Pd [I4/mmm]
functional: DFT-PBE
DOS near EF (about ±0.2 eV): 1.493 states/eV per atom
average Fermi velocity: 4.203 10⁵ m/s

MoCoNiSi6 [P3m1], at 4.5 GPa
functional: DFT-PBEsol
DOS near EF (about ±0.2 eV): 0.300 states/eV per atom